DFT results

We ran r²SCAN on monoclinic CuGe2P3(100) (Cc) (remark: may be polar) and found that its γ_surf is 0.97 J/m².
When tetragonal YNi2Ge2(114) (I4/mmm) (ISPIN = 1) is calculated with r²SCAN, the γ_surf is 1.48 J/m².